Relaxed structures from a DFT study of atomic H adsorbed on Si-terminated C54-TiSi2(111) precovered with 13.2 H per nm²

They can include metastable forms and reference structures, such as a clean host or a free molecule. Learned potentials proposed many of the starting structures, and made any amorphous part.

A slab (H24Si64Ti32), relaxed in rev-vdW-DF2 with the first 40 atoms held:
120
Lattice="13.9682 0 0 -5.9337 13.0041 0 0 0 22.5" pbc="T T F"
Si 10.981 0.555 6
Si 1.509 2.181 6
Si 6.006 3.806 6
Si 10.502 5.432 6
Si 1.03 7.057 6
Si 5.526 8.683 6
Si -3.946 10.308 6
Si 0.551 11.934 6
Si 8.08 1.548 6.934
Si -1.392 3.174 6.934
Si 3.104 4.799 6.934
Si 7.601 6.425 6.934
Si -1.871 8.05 6.934
Si 2.625 9.676 6.934
Si 7.122 11.301 6.934
Si -2.35 12.927 6.934
Ti 13.449 0.798 7.256
Ti 3.977 2.423 7.256
Ti 8.473 4.049 7.256
Ti -0.999 5.674 7.256
Ti 3.498 7.3 7.256
Ti 7.994 8.925 7.256
Ti -1.478 10.551 7.256
Ti 3.019 12.176 7.256
Ti 6.051 0.165 8.19
Ti 10.548 1.791 8.19
Ti 1.076 3.416 8.19
Ti 5.572 5.042 8.19
Ti 10.068 6.667 8.19
Ti 0.597 8.293 8.19
Ti 5.093 9.918 8.19
Ti -4.379 11.544 8.19
Si 1.948 1.04 8.512
Si 6.445 2.666 8.512
Si 10.941 4.291 8.512
Si 1.469 5.917 8.512
Si 5.965 7.542 8.512
Si -3.506 9.168 8.512
Si 0.99 10.793 8.512
Si 5.486 12.419 8.512
Si 8.491 0.454 9.424
Si 13.017 2.067 9.432
Si 3.521 3.713 9.411
Si 8.031 5.315 9.397
Si -1.483 6.971 9.418
Si 3.068 8.563 9.406
Si 7.508 10.224 9.407
Si -1.922 11.82 9.417
Si 4.312 1.315 9.704
Si 8.819 2.925 9.74
Si -0.672 4.565 9.699
Si 3.849 6.18 9.737
Si 8.329 7.825 9.69
Si -1.14 9.444 9.735
Si 3.363 11.055 9.706
Si 7.864 12.685 9.713
Si 10.878 0.624 10.503
Si 0.967 7.14 10.48
Si -4.082 10.401 10.48
Si 5.992 3.899 10.587
Si 1.493 2.269 10.675
Si 10.488 5.52 10.669
Si 5.536 8.807 10.686
Si 0.543 12.018 10.673
Ti 6.279 6.379 10.94
Ti 6.783 1.521 11.02
Ti 1.86 4.797 11.021
Ti -3.171 8.042 11.027
Ti 1.321 9.599 11.003
Ti 5.849 11.302 11.046
Ti -3.678 12.849 10.998
Ti 11.277 3.09 11.066
Ti 13.377 0.918 11.904
Ti 2.916 12.199 11.949
Si 4.652 0.124 12.021
Ti 3.847 2.425 11.966
Si -0.22 3.431 11.986
Ti 8.406 4.092 12.006
Ti -1.102 5.701 11.982
Si 8.623 6.607 11.969
Ti 7.924 8.954 11.966
Si 3.695 9.852 12.01
Ti -1.461 10.609 12.046
Ti 3.535 7.306 12.057
Si 9.113 1.728 12.242
Si 4.343 4.906 12.215
Si -0.745 8.247 12.187
Si 8.246 11.54 12.214
H 12.378 2.369 12.559
Si 1.135 6.801 12.79
Si -3.855 10.123 12.786
Si 11.053 0.395 12.865
Si 1.858 0.972 13.235
Si 6.121 3.107 13.155
Si 10.884 4.343 13.231
Si 6.017 7.465 13.212
H 8.644 7.656 13.222
Si 1.028 10.75 13.23
H 3.728 10.946 13.225
H 4.425 1.178 13.288
H -0.514 4.364 13.284
H 2.497 2.438 13.418
H 8.766 2.824 13.401
H 7.059 4.381 13.358
H 9.382 4.992 13.406
H -2.44 5.799 13.404
H 3.835 5.958 13.371
H 6.644 8.912 13.445
H -1.189 9.278 13.377
H 1.662 12.199 13.437
H 0.357 1.47 13.519
H 4.534 8.087 13.48
H -2.641 10.898 13.546
H -0.453 11.399 13.459
H 2.344 7.561 13.569
H 6.301 2.502 14.53
H 6.272 6.822 14.543
H 2.153 0.354 14.57
H 11.06 3.768 14.608
H 1.246 10.13 14.58

A slab (H24Si64Ti32), relaxed in rev-vdW-DF2 with the first 40 atoms held:
120
Lattice="13.9682 0 0 -5.9337 13.0041 0 0 0 22.5" pbc="T T F"
Si 10.981 0.555 6
Si 1.509 2.181 6
Si 6.006 3.806 6
Si 10.502 5.432 6
Si 1.03 7.057 6
Si 5.526 8.683 6
Si -3.946 10.308 6
Si 0.551 11.934 6
Si 8.08 1.548 6.934
Si -1.392 3.174 6.934
Si 3.104 4.799 6.934
Si 7.601 6.425 6.934
Si -1.871 8.05 6.934
Si 2.625 9.676 6.934
Si 7.122 11.301 6.934
Si -2.35 12.927 6.934
Ti 13.449 0.798 7.256
Ti 3.977 2.423 7.256
Ti 8.473 4.049 7.256
Ti -0.999 5.674 7.256
Ti 3.498 7.3 7.256
Ti 7.994 8.925 7.256
Ti -1.478 10.551 7.256
Ti 3.019 12.176 7.256
Ti 6.051 0.165 8.19
Ti 10.548 1.791 8.19
Ti 1.076 3.416 8.19
Ti 5.572 5.042 8.19
Ti 10.068 6.667 8.19
Ti 0.597 8.293 8.19
Ti 5.093 9.918 8.19
Ti -4.379 11.544 8.19
Si 1.948 1.04 8.512
Si 6.445 2.666 8.512
Si 10.941 4.291 8.512
Si 1.469 5.917 8.512
Si 5.965 7.542 8.512
Si -3.506 9.168 8.512
Si 0.99 10.793 8.512
Si 5.486 12.419 8.512
Si 8.488 0.473 9.436
Si 13.017 2.068 9.41
Si 3.505 3.714 9.447
Si 8.036 5.319 9.422
Si -1.467 6.973 9.413
Si 3.078 8.569 9.392
Si 7.534 10.222 9.428
Si -1.902 11.815 9.418
Si 4.301 1.311 9.674
Si -0.688 4.571 9.67
Si 3.843 6.183 9.743
Si 8.326 7.813 9.681
Si -1.135 9.451 9.743
Si 3.349 11.074 9.684
Si 8.808 2.95 9.765
Si 7.849 12.703 9.754
Si 10.853 0.6 10.476
Si 5.883 3.874 10.477
Si 1.017 7.165 10.511
Si -4.065 10.35 10.487
Si 5.521 8.783 10.647
Si 1.478 2.272 10.71
Si 10.448 5.507 10.7
Si 0.552 12.056 10.726
Ti 1.351 9.632 10.947
Ti 6.794 1.548 11.024
Ti 11.258 3.061 10.96
Ti 6.281 6.346 11
Ti -3.116 8.007 11.028
Ti 5.845 11.277 11.013
Ti -3.662 12.825 10.967
Ti 1.769 4.788 11.053
Ti 3.897 2.473 11.921
Ti -1.128 5.767 11.912
Ti 7.889 8.967 11.933
Si 3.7 9.872 11.948
Ti 2.966 12.234 11.933
Si 4.645 0.12 12.009
Si -0.321 3.381 12.023
Ti 3.46 7.37 12.021
Ti 13.53 0.882 12.084
Ti 8.547 4.165 12.084
Si 8.66 6.655 12.077
Ti -1.394 10.628 12.062
Si 4.152 5.007 12.218
Si -0.625 8.294 12.18
Si 9.121 1.767 12.259
Si 8.201 11.498 12.255
H -2.19 7.189 12.51
Si 11.117 0.561 12.817
Si 6.133 3.8 12.823
Si 1.082 6.663 12.839
Si -3.807 10.203 12.828
H 3.87 10.962 13.146
H 4.771 1.288 13.154
Si 5.958 7.573 13.196
Si 1.199 10.65 13.241
H -1.596 12.087 13.227
Si 2.144 0.91 13.251
H -0.492 2.438 13.294
Si 11.182 4.054 13.266
H 8.347 5.6 13.278
H 8.578 7.803 13.261
H 2.672 2.403 13.435
H 8.695 2.792 13.447
H 3.797 6.081 13.389
H 4.463 8.237 13.393
H 6.574 9.037 13.368
H -1.246 9.198 13.377
H 7.702 12.508 13.436
H 1.764 12.127 13.467
H 9.762 4.587 13.626
H -2.081 5.451 13.562
H 2.243 7.523 13.552
H -0.259 11.036 13.632
H 0.691 1.267 13.659
H 2.557 0.232 14.525
H 11.499 3.345 14.548
H 1.578 9.947 14.512
H 6.154 6.993 14.567

A slab (H24Si64Ti32), relaxed in rev-vdW-DF2 with the first 40 atoms held:
120
Lattice="13.9682 0 0 -5.9337 13.0041 0 0 0 22.5" pbc="T T F"
Si 10.981 0.555 6
Si 1.509 2.181 6
Si 6.006 3.806 6
Si 10.502 5.432 6
Si 1.03 7.057 6
Si 5.526 8.683 6
Si -3.946 10.308 6
Si 0.551 11.934 6
Si 8.08 1.548 6.934
Si -1.392 3.174 6.934
Si 3.104 4.799 6.934
Si 7.601 6.425 6.934
Si -1.871 8.05 6.934
Si 2.625 9.676 6.934
Si 7.122 11.301 6.934
Si -2.35 12.927 6.934
Ti 13.449 0.798 7.256
Ti 3.977 2.423 7.256
Ti 8.473 4.049 7.256
Ti -0.999 5.674 7.256
Ti 3.498 7.3 7.256
Ti 7.994 8.925 7.256
Ti -1.478 10.551 7.256
Ti 3.019 12.176 7.256
Ti 6.051 0.165 8.19
Ti 10.548 1.791 8.19
Ti 1.076 3.416 8.19
Ti 5.572 5.042 8.19
Ti 10.068 6.667 8.19
Ti 0.597 8.293 8.19
Ti 5.093 9.918 8.19
Ti -4.379 11.544 8.19
Si 1.948 1.04 8.512
Si 6.445 2.666 8.512
Si 10.941 4.291 8.512
Si 1.469 5.917 8.512
Si 5.965 7.542 8.512
Si -3.506 9.168 8.512
Si 0.99 10.793 8.512
Si 5.486 12.419 8.512
Si 8.49 0.469 9.434
Si 13.024 2.058 9.419
Si 3.476 3.711 9.424
Si 8.031 5.312 9.412
Si -1.465 6.97 9.41
Si 3.074 8.572 9.39
Si 7.541 10.201 9.431
Si -1.904 11.82 9.424
Si 4.294 1.32 9.691
Si -0.676 4.553 9.713
Si 3.841 6.187 9.739
Si 8.334 7.801 9.7
Si -1.141 9.452 9.736
Si 3.354 11.079 9.688
Si 7.84 12.673 9.697
Si 8.835 2.936 9.759
Si 10.906 0.612 10.508
Si 5.91 3.891 10.467
Si 1.001 7.172 10.513
Si -4.039 10.358 10.496
Si 1.427 2.295 10.729
Si 10.463 5.491 10.652
Si 5.524 8.776 10.658
Si 0.537 12.057 10.732
Ti 1.35 9.64 10.945
Ti 6.781 1.553 11.035
Ti 1.773 4.799 11.029
Ti 6.287 6.349 11.011
Ti -3.117 8 11.017
Ti 5.837 11.267 10.998
Ti -3.69 12.845 10.962
Ti 11.32 3.074 11.058
Ti -1.175 5.812 11.889
Ti 7.904 8.959 11.946
Ti 2.959 12.24 11.93
Ti 13.449 0.822 11.971
Ti 3.861 2.451 11.965
Si 8.668 6.636 12.029
Ti 3.459 7.359 12.025
Si 3.698 9.87 11.952
Si 4.621 0.129 12.05
Ti 8.488 4.137 12.051
Ti -1.412 10.639 12.056
Si 9.132 1.76 12.215
Si 4.175 5.004 12.193
Si -0.622 8.308 12.187
Si 8.223 11.483 12.193
Si -0.294 3.392 12.27
H -2.17 7.256 12.515
Si 6.083 3.629 12.777
Si 1.067 6.637 12.832
Si -3.808 10.18 12.843
Si 11.098 0.59 12.871
H 3.871 10.97 13.14
Si 1.958 0.948 13.214
Si 5.969 7.542 13.211
Si 1.184 10.663 13.236
H -1.697 12.057 13.227
H 4.531 1.229 13.261
Si 11.025 4.183 13.28
H 8.623 7.718 13.256
H 7.633 12.506 13.329
H 2.544 2.422 13.415
H 8.766 2.82 13.392
H 9.562 4.917 13.447
H 3.786 6.056 13.378
H 4.476 8.197 13.415
H 6.599 9.001 13.396
H -1.259 9.218 13.372
H 0.464 1.382 13.523
H -2.199 5.559 13.538
H 2.228 7.499 13.546
H 1.761 12.135 13.467
H 7.304 4.357 13.571
H -0.273 11.07 13.612
H -0.036 3.498 13.761
H 2.273 0.298 14.53
H 1.546 9.963 14.514
H 11.175 3.593 14.65
H 6.164 6.951 14.578

A slab (H25Si64Ti32), relaxed in rev-vdW-DF2 with the first 40 atoms held:
121
Lattice="13.9682 0 0 -5.9337 13.0041 0 0 0 22.5" pbc="T T F"
Si 10.981 0.555 6
Si 1.509 2.181 6
Si 6.006 3.806 6
Si 10.502 5.432 6
Si 1.03 7.057 6
Si 5.526 8.683 6
Si -3.946 10.308 6
Si 0.551 11.934 6
Si 8.08 1.548 6.934
Si -1.392 3.174 6.934
Si 3.104 4.799 6.934
Si 7.601 6.425 6.934
Si -1.871 8.05 6.934
Si 2.625 9.676 6.934
Si 7.122 11.301 6.934
Si -2.35 12.927 6.934
Ti 13.449 0.798 7.256
Ti 3.977 2.423 7.256
Ti 8.473 4.049 7.256
Ti -0.999 5.674 7.256
Ti 3.498 7.3 7.256
Ti 7.994 8.925 7.256
Ti -1.478 10.551 7.256
Ti 3.019 12.176 7.256
Ti 6.051 0.165 8.19
Ti 10.548 1.791 8.19
Ti 1.076 3.416 8.19
Ti 5.572 5.042 8.19
Ti 10.068 6.667 8.19
Ti 0.597 8.293 8.19
Ti 5.093 9.918 8.19
Ti -4.379 11.544 8.19
Si 1.948 1.04 8.512
Si 6.445 2.666 8.512
Si 10.941 4.291 8.512
Si 1.469 5.917 8.512
Si 5.965 7.542 8.512
Si -3.506 9.168 8.512
Si 0.99 10.793 8.512
Si 5.486 12.419 8.512
Si 8.49 0.47 9.437
Si 13.026 2.055 9.421
Si 3.481 3.7 9.427
Si 8.03 5.311 9.416
Si -1.461 6.97 9.406
Si 3.058 8.563 9.382
Si 7.54 10.2 9.435
Si -1.898 11.803 9.434
Si 4.294 1.308 9.695
Si -0.666 4.542 9.705
Si 3.831 6.18 9.735
Si 8.334 7.8 9.702
Si 3.355 11.078 9.682
Si 7.841 12.671 9.702
Si 8.841 2.937 9.764
Si -1.129 9.431 9.76
Si 10.908 0.616 10.509
Si 5.909 3.891 10.467
Si -4.038 10.356 10.496
Si 10.463 5.492 10.649
Si 0.978 7.16 10.583
Si 1.426 2.296 10.734
Si 5.522 8.777 10.655
Si 0.54 12.061 10.735
Ti 1.341 9.64 10.912
Ti 6.78 1.555 11.042
Ti 1.776 4.797 11.017
Ti 6.277 6.351 11.013
Ti -3.116 8.002 11.018
Ti 5.832 11.265 11.003
Ti -3.689 12.844 10.962
Ti 11.334 3.077 11.062
Ti -1.156 5.828 11.84
Ti 7.895 8.96 11.948
Si 3.677 9.85 11.926
Ti 2.964 12.235 11.927
Ti 13.452 0.828 11.975
Ti 3.866 2.439 11.967
Si 8.665 6.64 12.029
Ti 3.406 7.331 12.014
Si 4.621 0.109 12.058
Ti 8.493 4.14 12.054
Ti -1.392 10.607 12.064
Si 9.133 1.762 12.222
Si 4.153 4.996 12.215
Si 8.229 11.485 12.196
Si -0.267 3.422 12.29
Si -0.498 8.246 12.264
H -2.115 7.274 12.467
Si 6.082 3.64 12.776
Si -3.801 10.178 12.842
Si 11.1 0.594 12.874
H 3.911 10.955 13.101
Si 1.964 0.938 13.218
Si 1.099 6.294 13.164
Si 5.929 7.552 13.204
Si 1.201 10.628 13.224
H -1.68 12.035 13.236
H 4.547 1.217 13.261
Si 11.06 4.225 13.27
H 8.613 7.72 13.259
H 7.635 12.507 13.331
H 2.558 2.406 13.424
H 8.781 2.828 13.399
H 9.585 4.936 13.441
H 3.785 6.066 13.398
H 2.058 7.552 13.376
H 4.428 8.208 13.399
H 6.575 9.003 13.396
H -1.239 9.182 13.372
H 0.474 1.376 13.529
H -2.143 5.592 13.523
H 1.777 12.103 13.462
H 7.305 4.36 13.576
H -0.254 11.041 13.612
H -0.026 3.472 13.787
H 2.278 0.278 14.529
H 1.571 9.935 14.502
H 11.214 3.63 14.638
H 1.239 5.732 14.561
H 6.115 6.956 14.57

A slab (H25Si64Ti32), relaxed in rev-vdW-DF2 with the first 40 atoms held:
121
Lattice="13.9682 0 0 -5.9337 13.0041 0 0 0 22.5" pbc="T T F"
Si 10.981 0.555 6
Si 1.509 2.181 6
Si 6.006 3.806 6
Si 10.502 5.432 6
Si 1.03 7.057 6
Si 5.526 8.683 6
Si -3.946 10.308 6
Si 0.551 11.934 6
Si 8.08 1.548 6.934
Si -1.392 3.174 6.934
Si 3.104 4.799 6.934
Si 7.601 6.425 6.934
Si -1.871 8.05 6.934
Si 2.625 9.676 6.934
Si 7.122 11.301 6.934
Si -2.35 12.927 6.934
Ti 13.449 0.798 7.256
Ti 3.977 2.423 7.256
Ti 8.473 4.049 7.256
Ti -0.999 5.674 7.256
Ti 3.498 7.3 7.256
Ti 7.994 8.925 7.256
Ti -1.478 10.551 7.256
Ti 3.019 12.176 7.256
Ti 6.051 0.165 8.19
Ti 10.548 1.791 8.19
Ti 1.076 3.416 8.19
Ti 5.572 5.042 8.19
Ti 10.068 6.667 8.19
Ti 0.597 8.293 8.19
Ti 5.093 9.918 8.19
Ti -4.379 11.544 8.19
Si 1.948 1.04 8.512
Si 6.445 2.666 8.512
Si 10.941 4.291 8.512
Si 1.469 5.917 8.512
Si 5.965 7.542 8.512
Si -3.506 9.168 8.512
Si 0.99 10.793 8.512
Si 5.486 12.419 8.512
Si 8.494 0.463 9.429
Si 13.02 2.055 9.422
Si 3.503 3.715 9.426
Si 8.029 5.311 9.398
Si -1.465 6.956 9.413
Si 3.077 8.562 9.41
Si 7.537 10.2 9.428
Si -1.912 11.81 9.414
Si 4.304 1.321 9.714
Si -0.665 4.549 9.724
Si 3.855 6.175 9.747
Si 8.338 7.807 9.693
Si -1.14 9.431 9.698
Si 3.359 11.068 9.7
Si 7.847 12.667 9.709
Si 8.83 2.931 9.751
Si 10.896 0.611 10.512
Si 1.02 7.168 10.528
Si -4.013 10.339 10.518
Si 5.974 3.917 10.569
Si 10.452 5.483 10.65
Si 1.411 2.273 10.717
Si 5.511 8.797 10.67
Si 0.547 12.055 10.675
Ti 6.305 6.4 10.935
Ti 6.772 1.55 11.022
Ti -3.124 7.979 11.014
Ti 1.333 9.654 10.961
Ti 5.827 11.271 10.998
Ti -3.679 12.815 10.998
Ti 11.311 3.071 11.058
Ti 1.806 4.786 11.061
Ti -1.184 5.816 11.896
Ti 7.909 8.956 11.939
Ti 2.928 12.232 11.938
Si 4.624 0.117 11.991
Ti 13.433 0.816 11.976
Ti 3.836 2.485 11.964
Ti 8.43 4.118 12.021
Si 8.647 6.619 12.013
Ti 3.491 7.321 12.035
Si 3.679 9.862 12
Ti -1.459 10.596 11.968
Si 9.099 1.754 12.228
Si 4.467 4.978 12.242
Si -0.597 8.3 12.164
Si 8.195 11.472 12.188
Si -0.303 3.391 12.275
H 2.87 4.007 12.473
H -2.203 7.232 12.513
Si 11.075 0.585 12.873
Si 1.091 6.622 12.854
Si -3.819 10.228 12.876
Si 1.95 0.864 13.248
H 4.544 1.181 13.23
Si 6.143 3.19 13.15
Si 6.013 7.498 13.189
H 8.66 7.707 13.231
Si 1.026 10.765 13.205
H 3.796 10.965 13.189
Si 10.982 4.186 13.268
H 3.789 5.947 13.348
H -1.298 9.241 13.301
H 7.614 12.491 13.327
H 8.765 2.839 13.396
H 7.133 4.419 13.402
H 9.51 4.925 13.419
H 6.621 8.966 13.402
H -0.472 11.366 13.444
H 1.667 12.212 13.431
H 0.471 1.36 13.532
H 2.626 2.279 13.498
H -2.23 5.554 13.534
H 2.25 7.511 13.546
H 4.514 8.097 13.451
H -0.049 3.492 13.767
H 6.243 2.589 14.536
H 6.25 6.877 14.535
H 1.252 10.127 14.545
H 2.241 0.214 14.567
H 11.111 3.597 14.642

A slab (H25Si64Ti32), relaxed in rev-vdW-DF2 with the first 40 atoms held:
121
Lattice="13.9682 0 0 -5.9337 13.0041 0 0 0 22.5" pbc="T T F"
Si 10.981 0.555 6
Si 1.509 2.181 6
Si 6.006 3.806 6
Si 10.502 5.432 6
Si 1.03 7.057 6
Si 5.526 8.683 6
Si -3.946 10.308 6
Si 0.551 11.934 6
Si 8.08 1.548 6.934
Si -1.392 3.174 6.934
Si 3.104 4.799 6.934
Si 7.601 6.425 6.934
Si -1.871 8.05 6.934
Si 2.625 9.676 6.934
Si 7.122 11.301 6.934
Si -2.35 12.927 6.934
Ti 13.449 0.798 7.256
Ti 3.977 2.423 7.256
Ti 8.473 4.049 7.256
Ti -0.999 5.674 7.256
Ti 3.498 7.3 7.256
Ti 7.994 8.925 7.256
Ti -1.478 10.551 7.256
Ti 3.019 12.176 7.256
Ti 6.051 0.165 8.19
Ti 10.548 1.791 8.19
Ti 1.076 3.416 8.19
Ti 5.572 5.042 8.19
Ti 10.068 6.667 8.19
Ti 0.597 8.293 8.19
Ti 5.093 9.918 8.19
Ti -4.379 11.544 8.19
Si 1.948 1.04 8.512
Si 6.445 2.666 8.512
Si 10.941 4.291 8.512
Si 1.469 5.917 8.512
Si 5.965 7.542 8.512
Si -3.506 9.168 8.512
Si 0.99 10.793 8.512
Si 5.486 12.419 8.512
Si 8.473 0.477 9.416
Si -0.936 2.059 9.42
Si 3.476 3.701 9.432
Si 8.022 5.318 9.414
Si -1.466 6.96 9.401
Si 3.057 8.572 9.393
Si 7.531 10.206 9.432
Si -1.902 11.794 9.418
Si 4.302 1.303 9.709
Si -0.664 4.545 9.707
Si 3.828 6.183 9.741
Si 8.334 7.806 9.707
Si -1.132 9.414 9.712
Si 3.354 11.083 9.695
Si 7.856 12.674 9.734
Si 8.831 2.947 9.753
Si 10.918 0.643 10.471
Si 5.88 3.884 10.46
Si -4.008 10.345 10.516
Si 10.452 5.491 10.649
Si 0.986 7.17 10.576
Si 1.439 2.285 10.747
Si 5.51 8.777 10.668
Si 0.557 12.065 10.68
Ti 1.314 9.659 10.923
Ti 6.786 1.554 11.039
Ti 11.326 3.098 11.039
Ti 1.765 4.804 11.025
Ti 6.272 6.345 11.02
Ti -3.122 7.987 11.012
Ti 5.826 11.286 11.026
Ti -3.657 12.822 11.005
Ti -1.17 5.831 11.841
Si 4.645 0.097 11.985
Ti 13.46 0.828 12.033
Ti 3.892 2.445 11.977
Si 8.66 6.634 12.033
Ti 3.399 7.346 12.019
Ti 7.893 8.958 11.951
Si 3.654 9.861 11.976
Ti -1.44 10.567 11.976
Ti 2.937 12.219 11.96
Ti 8.505 4.133 12.064
Si 9.186 1.767 12.193
Si 4.143 5.006 12.22
Si -0.512 8.244 12.236
Si 8.214 11.47 12.193
Si -0.27 3.424 12.296
H -2.178 7.233 12.476
Si 11.062 0.374 12.784
Si 6.093 3.695 12.768
Si -3.809 10.215 12.872
Si 2.01 0.925 13.247
H 4.66 1.147 13.23
Si 1.089 6.338 13.159
Si 5.93 7.545 13.209
Si 1.031 10.733 13.192
H 3.668 10.914 13.22
Si 11.065 4.202 13.264
H 8.633 7.723 13.255
H -1.292 9.206 13.304
H 8.784 2.799 13.389
H 3.772 6.078 13.399
H 2.06 7.589 13.382
H 4.429 8.211 13.403
H 6.582 8.994 13.406
H 1.649 12.199 13.415
H 7.757 12.493 13.362
H 0.523 1.41 13.532
H 2.62 2.386 13.461
H 9.595 4.904 13.462
H -2.14 5.565 13.531
H -0.469 11.325 13.457
H 12.288 1.088 13.562
H 7.338 4.345 13.599
H -0.052 3.516 13.796
H 1.284 10.108 14.533
H 2.287 0.286 14.576
H 11.235 3.574 14.616
H 1.187 5.79 14.565
H 6.108 6.953 14.579

A slab (H25Si64Ti32), relaxed in rev-vdW-DF2 with the first 40 atoms held:
121
Lattice="13.9682 0 0 -5.9337 13.0041 0 0 0 22.5" pbc="T T F"
Si 10.981 0.555 6
Si 1.509 2.181 6
Si 6.006 3.806 6
Si 10.502 5.432 6
Si 1.03 7.057 6
Si 5.526 8.683 6
Si -3.946 10.308 6
Si 0.551 11.934 6
Si 8.08 1.548 6.934
Si -1.392 3.174 6.934
Si 3.104 4.799 6.934
Si 7.601 6.425 6.934
Si -1.871 8.05 6.934
Si 2.625 9.676 6.934
Si 7.122 11.301 6.934
Si -2.35 12.927 6.934
Ti 13.449 0.798 7.256
Ti 3.977 2.423 7.256
Ti 8.473 4.049 7.256
Ti -0.999 5.674 7.256
Ti 3.498 7.3 7.256
Ti 7.994 8.925 7.256
Ti -1.478 10.551 7.256
Ti 3.019 12.176 7.256
Ti 6.051 0.165 8.19
Ti 10.548 1.791 8.19
Ti 1.076 3.416 8.19
Ti 5.572 5.042 8.19
Ti 10.068 6.667 8.19
Ti 0.597 8.293 8.19
Ti 5.093 9.918 8.19
Ti -4.379 11.544 8.19
Si 1.948 1.04 8.512
Si 6.445 2.666 8.512
Si 10.941 4.291 8.512
Si 1.469 5.917 8.512
Si 5.965 7.542 8.512
Si -3.506 9.168 8.512
Si 0.99 10.793 8.512
Si 5.486 12.419 8.512
Si 8.494 0.459 9.426
Si 13.014 2.057 9.423
Si 3.497 3.711 9.421
Si 8.045 5.296 9.425
Si -1.472 6.961 9.416
Si 3.082 8.558 9.406
Si 7.526 10.2 9.417
Si -1.908 11.824 9.407
Si 4.319 1.327 9.726
Si 8.837 2.909 9.731
Si -0.671 4.558 9.734
Si 8.335 7.795 9.705
Si -1.138 9.44 9.714
Si 3.361 11.067 9.692
Si 7.841 12.673 9.697
Si 3.857 6.163 9.75
Si 10.876 0.615 10.532
Si 1.054 7.169 10.535
Si -3.984 10.373 10.498
Si 5.964 3.909 10.575
Si 1.41 2.279 10.724
Si 10.427 5.472 10.667
Si 5.514 8.794 10.67
Si 0.548 12.056 10.683
Ti 6.294 6.394 10.929
Ti 6.788 1.554 11.044
Ti 1.343 9.652 10.954
Ti 5.832 11.271 11
Ti -3.682 12.848 10.964
Ti 11.302 3.07 11.054
Ti 1.802 4.782 11.057
Ti -3.117 7.99 11.053
Ti 8.404 4.139 11.929
Ti -1.228 5.805 11.926
Ti 2.948 12.22 11.937
Si 4.622 0.113 12.012
Ti 13.441 0.794 11.982
Ti 3.858 2.49 11.971
Si 8.622 6.611 12.05
Ti 3.485 7.311 12.031
Ti 7.905 8.941 11.965
Si 3.685 9.856 11.992
Ti -1.462 10.595 12.025
Si -0.583 8.283 12.139
Si 9.125 1.761 12.22
Si 8.251 11.465 12.158
Si -0.303 3.379 12.266
Si 4.488 4.97 12.264
H 2.883 4.004 12.464
H -2.307 7.188 12.563
Si -3.842 9.985 12.811
Si 11.085 0.587 12.895
Si 1.077 6.584 12.867
Si 1.956 0.855 13.233
H 4.54 1.175 13.246
Si 6.198 3.162 13.169
Si 5.997 7.481 13.188
Si 1.049 10.748 13.206
H 3.816 10.963 13.181
Si 10.897 4.105 13.295
H 3.775 5.94 13.347
H 8.533 7.677 13.284
H -1.189 9.217 13.319
H 7.629 12.456 13.313
H 7.191 4.376 13.41
H 6.591 8.963 13.393
H 0.477 1.331 13.548
H 2.632 2.265 13.502
H 9.427 4.744 13.497
H 2.238 7.503 13.527
H 4.497 8.084 13.452
H -2.668 10.844 13.527
H -0.442 11.357 13.456
H 1.692 12.184 13.45
H -2.315 5.484 13.553
H -0.059 3.481 13.76
H 2.269 0.169 14.531
H 6.235 6.873 14.539
H 1.274 10.096 14.539
H 6.252 2.587 14.565
H 11.117 3.492 14.644
